First-principles data

LiZn2AlS4 (I-42m) / PET-MAD-S 1.6+D3(BJ) (machine-learned potential) / bulk modulus K: 63 GPa
Mo5As2P3 (P-6m2) / PBEsol / bulk modulus K: 223 GPa